Computed values

Calculations on the Va_Nb[0] defect in intermetallic NbRuAu (Cmcm) (36-atom cell, from the pure elements) with r2SCAN meta-GGA yield a formation energy of 2.7 eV. Calculations on a (100) film of TiIrAl2 (about 8 Å thick, with Ge for the outermost Al) with HSE06 hybrid DFT yield an E_vac − EF of 4.4 eV. Calculations on the Va_Pt[0] defect (4-fold site) in yttrium platinum aluminum silicide Y2Pt3AlSi4 (P-4m2) (30-atom cell, from the pure elements) with r2SCAN+SOC (remark: doubtful: it includes the strain energy of another functional's geometry) yield a formation energy of 3.2 eV. With r2SCAN meta-GGA, we obtain for the Va_As[0] defect (site 1 of 3) in GaAl6P4As3 (R3m) (42-atom cell) (remark: doubtful) a total spin moment ms of the cell of 1 Bohr magnetons. Calculations on intermetallic Ca8Cu3Ni (Pm) with PET-OMat-S (machine-learned potential) yield a volume of 30 Å³ per atom. Calculations on a sheet of Hf3TiS3Se5 with r2SCAN meta-GGA yield a calculated largest energy gap near the Fermi level of 0.540 eV and a calculated energy of the lowest unoccupied state relative to the highest occupied state of 0.540 eV. With r2SCAN+SOC, we obtain for the (010) surface of Y6As5Bi (C2/m) (18.6 Å film) a DOS near EF (about ±0.2 eV) of 0.142 states/eV per atom. With r2SCAN meta-GGA, we obtain for the manganese iron boride MnFeB2 (Amm2) a cell length a of 2.928 angstrom, a unit-cell parameter b of 2.962 angstrom, a cell parameter along the c axis of 7.657 angstrom, a mass per unit volume of 6.621 g/cm3, a mean distance to the closest neighbouring atom of 1.977 angstrom and a separation of the closest pair of atoms of 1.779 angstrom. With r2SCAN meta-GGA, we obtain for the (010) surface of V5Cu (Cmmm) (18.0 Å film) an E_vac − EF of 4.8 eV. Calculations on Sb2STe2 (P2/m) with PET-OMat-S+D3(BJ) (machine-learned potential) yield an E_f of -0.2 eV/atom. With r2SCAN meta-GGA, we obtain for the strontium gold germanide Sr5Au4Ge (P4/mmm) a cell length a of 3.791 angstrom and a cell parameter along the c axis of 19.34 angstrom. With N12, we obtain for the (11-20) surface of zinc indium oxide Zn2In2O5 (R3m) (6.9 Å film) a CBM depth below vacuum of 4.5 eV. With DFT-LDA, we obtain for the Va_Zn[0] defect (next to 3 S and 1 Se) in Zn5S2SeTe2 (R3m) (40-atom cell, from the pure elements) a formation energy of 2.9 eV. Calculations on the (100) surface of scandium iron carbide ScFeC2 (P4/nmm) (5.0 Å film) with r2SCAN+rVV10 (remark: doubtful: it includes the strain energy of another functional's geometry) yield a surface energy of 2.3 J/m². Calculations on the (11-20) surface of LuTeH (P-6m2) (3.9 Å film) with HSE06 hybrid DFT yield a surface energy of 0.5 J/m². Calculations on the Se_Te defect (site 2 of 2) in rhodium palladium telluride RhPd3Te6 (R3) (1 in 18) with r2SCAN meta-GGA (remark: doubtful: it relaxed to a cell whose proportions differ from the given one's by over 8%) yield a DOS near EF (about ±0.4 eV) of 0.541 states/eV per atom.